Q: What does r2SCAN+rVV10 give for Ca$_4$GaN [No. 63]?
A: The site moments (Ga) is -0.12 μB.

Task: estimate the r2SCAN meta-GGA result for ThPa$_2$O$_7$ [No. 166].
Answer: hole mass (in the ab plane) 3.0 m_e and hole mass (along c) 8.4 m_e

Task: estimate the r2SCAN+rVV10 result for C12H10Cl2N2Zn [P-1].
Answer: field gradient Vzz (Zn) 4.43 ×10²¹ V/m², field gradient's asymmetry (Zn) 0.70, quadrupole coupling size (Zn) 13.1 MHz and highest NQR line (Zn) 3.63 MHz

Task: estimate the r2SCAN + spin-orbit coupling result for GaIrSe3 [P21/m].
Answer: r2SCAN gap with the coupling 0.90 eV

Q: What does r2SCAN meta-GGA give for Mn2CoIr [I-4m2]?
A: The nearest neighbours (Mn–Co) is 2.62 Å, the nearest neighbours (Mn–Ir) is 2.62 Å and the nearest neighbours (Mn–Mn) is 2.62 Å.

Q: What does r2SCAN meta-GGA give for Ca$_2$IrO$_4$ [No. 189]?
A: The density is 6.65 g/cm³.

Task: estimate the r2SCAN+rVV10 result for C$_6$H$_7$BrN$_2$O$_2$ [No. 43].
Answer: electrons per atom (filled shells, C 2p) 2.7, band centre from the valence band top (filled shells, C 2p) -4.75 eV, electrons per atom (filled shells, H 1s) 0.6, band centre from the valence band top (filled shells, H 1s) -6.40 eV, electrons per atom (filled shells, O 2p) 4.4 and band centre from the valence band top (filled shells, O 2p) -3.63 eV

Task: estimate the r2SCAN+U+rVV10 result for CsRb$_2$FeCl$_5$ [No. 140].
Answer: formation energy -1.9 eV/atom

Task: estimate the r2SCAN meta-GGA result for Pd2PtAu2 [R-3m].
Answer: shear modulus 43.0 GPa, Young's modulus 120 GPa, Poisson ratio 0.39, density 16.6 g/cm³, hydrostatic bulk modulus 183 GPa and universal anisotropy index 0.88

Q: What does r2SCAN meta-GGA give for Th [No. 225]?
A: The formation energy is 0.0 eV/atom.

Task: estimate the HSE06 hybrid DFT result for Cs$_2$PtBr$_4$ [No. 123].
Answer: computed band gap 3.1 eV

Q: What does r2SCAN+rVV10 shifted to the HSE06 gap give for Al5Sb3Se3 [Pmm2]?
A: The computed onset above band gap is 0.87 eV, the onset of direct absorption at 10 per μm is 3.28 eV, the direct absorption at 589 nm is 0.26 per μm and the efficiency of an ideal solar cell 0.5 μm thick by direct absorption is 11.6 %.

Task: estimate the r2SCAN+U result for NiCoPuO$_6$ [No. 163].
Answer: energy above hull 168 meV/atom and density 7.88 g/cm³

Q: What does r2SCAN+U give for Ba$_2$CeNbO$_6$ [No. 12]?
A: The bulk modulus is 132 GPa.

Q: What does r2SCAN+U give for FeCrF$_6$ [No. 148]?
A: The electron mass (in the ab plane) is 5.1 m_e and the electron mass (along c) is 4.0 m_e.

Task: estimate the r2SCAN meta-GGA result for ScZr$_4$ [No. 74].
Answer: elastic constant (C44) 25.8 GPa, elastic constant (C55) 46.2 GPa and elastic constant (C66) 53.0 GPa